First-principles data

The reaction MoOF4 → MoOF3* + F* at a full inhibitor layer of acetic acid (bound by AcOH → C2H3O* + O* + ½ H2; 3.9 per nm²) on bare Mo(110) (1.54 nm² cell) was studied in r2SCAN+rVV10 (remark: not checked against measurements), where its reaction energy to the adsorbed products, relative to the separated reactants equals -1.86 eV.
The reaction MoO2Cl2 → MoO2Cl* + Cl* at a full inhibitor layer of (dimethylamino)trimethylsilane (bound by SiMe3(NMe2) → SiC5H14N* + ½ H2; 2.2 per nm²), less one molecule per cell, on clean Ru(101̄0) surface (0.92 nm² surface unit cell) was studied in optB88-vdW//r2SCAN+rVV10 (remark: not checked against measurements; its electronic state is in doubt; r2SCAN+rVV10's magnetism here may be an artefact), where its ΔE_TS (vs. separated reactants) equals -3.76 eV and its reaction energy to the adsorbed products, relative to the separated reactants equals -4.16 eV.
The reaction CHO2* + H2 → HCOOH + H* at a full inhibitor layer of HCOOH (bound by HCOOH → CHO2* + ½ H2; 7.4 per nm²) on clean W(110) surface (1.48 nm² supercell, gas pressure 10 Pa) was studied in transition-state theory on rev-vdW-DF2//r2SCAN+rVV10 (remark: r2SCAN+rVV10 missed its lab check on layers' densities and losses; a higher saddle may lie on the way; the loss may only thin the layer), where its log10 of net reaction events per site per second at 150 °C, disregarding competing reactions equals -14.1, its log10 of net reaction events per site per second at 250 °C, disregarding competing reactions equals -9.9, its log10 of net reaction events per site per second at 350 °C, disregarding competing reactions equals -7.1 and its log10 of net reaction events per site per second at 450 °C, disregarding competing reactions equals -5.2.
The reaction F* + MoCl5 → Cl* + MoFCl4 on amorphous Al2O3 with 7.2 F per nm² (1.11 nm² cell, gas at 10 Pa) was studied in transition-state theory on r2SCAN+rVV10 (remark: this method missed its lab check on sticking probabilities; includes a rearrangement of the surface; one patch of a glass that a learned potential made; other bonds change too; the adsorbed molecule has a nearly broken bond; the slab has a lower form; with estimated vibrations), where its activation energy for reaction out of the adsorbed state from the Arrhenius equation at 250 °C equals 0.33 eV, its log10 of the prefactor of the reaction from the adsorbed state in s⁻¹ at 250 °C equals 12.1, its log k (base 10, k in s⁻¹) for the surface reaction from the adsorbed state at 250 °C equals 8.9 and its base-10 logarithm of the per-site forward rate in s⁻¹ at 250 °C, assuming no reverse reaction equals 4.1.
The reaction [C7H5O2]* + Ru(tmm)(CO)3 → [C7H5O2]Ru(tmm)(CO)2* + CO (Ru(tmm)(CO)3 = tricarbonyl(trimethylenemethane)ruthenium) at a full inhibitor layer of benzoic acid (bound by PhCOOH + OH* → C7H5O2* + H2O; 3.4 per nm²), less one molecule per cell, on a-SiO₂ (4.1 OH/nm²) (1.45 nm² surface unit cell) was studied in HSE06-D3(BJ)//r2SCAN+rVV10 (remark: not checked against measurements; an unconfirmed saddle; one patch of a glass that a learned potential made; the slab has a lower form), where its ΔE_TS (vs. separated reactants) equals 0.98 eV and its barrier height measured from the adsorbed state equals 1.85 eV.
The reaction N-H* + Hf(MeCp)2Me(OMe) → N-Hf(MeCp)2Me* + MeOH (Hf(MeCp)2Me(OMe) = methoxo(methyl)bis(methylcyclopentadienyl)hafnium) on amorphous Si₃N₄ bearing 4.3 fluorine atoms and 4.3 NH groups per square nanometer (1.16 nm² surface unit cell) was studied in r2SCAN+rVV10 (remark: not checked against measurements; its edge-sharing tetrahedra may be unusually reactive; one patch of a glass that a learned potential made; the slab has a lower form), where its reaction energy to the adsorbed products, relative to the separated reactants equals -0.53 eV, its reaction energy including product desorption, relative to the separated reactants equals 0.06 eV and its by-product desorption energy equals 0.58 eV.
Within r2SCAN+rVV10, the reaction MoO2Cl2 → MoO2Cl* + Cl* at a full inhibitor layer of iodoethane (bound by EtI → C2H5* + I*; 1.7 per nm²), less one molecule per cell, on clean TiN (100) facet (1.78 nm² surface unit cell) (remark: an unconfirmed saddle; its electronic state is in doubt) is found to have a reacting Mo···Cl separation at the transition state of 4.17 angstrom and a reacting Cl···Ti separation at the transition state of 2.78 angstrom.
The reaction O-H* + HfCl4 → O-HfCl3* + HCl at a full inhibitor layer of 1,3-dimethylimidazol-2-ylidene (bound by IMe + H* → C5H9N2*; 0.8 per nm²) on a-HfO₂ (6.7 OH/nm²) (1.19 nm² supercell, gas pressure 10 Pa) was studied in transition-state theory on r2SCAN+rVV10 (remark: not checked against measurements; from a constrained structure, not a true saddle; one patch of a glass that a learned potential made; the products lie above the transition state; with estimated vibrations), where its activation energy for reaction out of the adsorbed state from the Arrhenius equation at 250 °C equals 1.41 eV, its log10 of the prefactor of the reaction from the adsorbed state in s⁻¹ at 250 °C equals 13.1, its log k (base 10, k in s⁻¹) for the surface reaction from the adsorbed state at 250 °C equals -0.5 and its base-10 logarithm of the reactive sticking coefficient, 250 °C equals 0.0.
Within transition-state theory on rev-vdW-DF2//r2SCAN+rVV10, the reaction Ru(EtCp)2 → C14H17Ru* + H* (by C-H scission; Ru(EtCp)2 = bis(ethylcyclopentadienyl)ruthenium) at a full inhibitor layer of 1,3-diisopropylimidazol-2-ylidene (bound by IiPr → IiPr*; 1.3 per nm²) on bare Cu(111) (1.48 nm² cell, gas at 10 Pa) (remark: not checked against measurements; with estimated vibrations) is found to have an activation energy for reaction out of the adsorbed state from the Arrhenius equation at 250 °C of 2.16 eV, a log k (base 10, k in s⁻¹) for the surface reaction from the adsorbed state at 250 °C of -7.0, a log10 of the backward rate constant (s⁻¹) at 250 °C of 7.3 and a base-10 logarithm of the reactive sticking coefficient, 250 °C of -19.8.
Within transition-state theory on r2SCAN+rVV10, the reaction O-H* + Ru(dmbd)(CO)3 → O-Ru(CO)3(dmbd·H)* (Ru(dmbd)(CO)3 = tricarbonyl(2,3-dimethylbutadiene)ruthenium) on amorphous InGaZnO4 with 6.9 OH per nm² (1.16 nm² cell, gas at 10 Pa) (remark: this method missed its lab check on sticking probabilities; a lower path may exist; one patch of a glass that a learned potential made; the product can fall back, so it assumes a further step that takes 1 s; the slab has a lower form; with estimated vibrations) is found to have a log10 of net reaction events per site per second at 150 °C, disregarding competing reactions of -18.1, a log10 of net reaction events per site per second at 250 °C, disregarding competing reactions of -17.6, a log10 of net reaction events per site per second at 350 °C, disregarding competing reactions of -17.3 and a log10 of net reaction events per site per second at 450 °C, disregarding competing reactions of -17.0.
The reaction Hf(NMe2)4 → Hf(NMe2)3* + NMe2* (Hf(NMe2)4 = tetrakis(dimethylamido)hafnium) at a full inhibitor layer of (dimethylamino)trimethylsilane (bound by SiMe3(NMe2) + H* → SiC3H9* + C2H7N; 2.8 per nm²) on wurtzite ZnO(0001) surface hydroxylated with 5.6 OH/nm² at bridging sites (1.44 nm² surface unit cell) was studied in r2SCAN+rVV10 (remark: not checked against measurements; an unconfirmed saddle; the polar slab has an unscreened field), where its ΔE_TS (vs. separated reactants) equals 1.75 eV, its barrier height measured from the adsorbed state equals 2.31 eV and its change in transition-state energy on inhibition, inhibited minus uninhibited, most favourable site on each surface equals 4.77 eV.
The reaction [C6H5N]H* + Ru(EtCp)2 → [C6H5N]Ru(EtCp)* + EtCpH (Ru(EtCp)2 = bis(ethylcyclopentadienyl)ruthenium) at a full inhibitor layer of aniline (bound by aniline → C6H6N* + H*; 2.7 per nm²) on bare NiSi(010), in the setting Pnma, whose b is the shortest axis (1.13 nm² cell, gas at 10 Pa) was studied in transition-state theory on rev-vdW-DF2//r2SCAN+rVV10 (remark: not checked against measurements; from a constrained structure, not a true saddle; other bonds change too; the slab has a lower form; with estimated vibrations), where its log k (base 10, k in s⁻¹) for the surface reaction from the adsorbed state at 250 °C equals -21.5.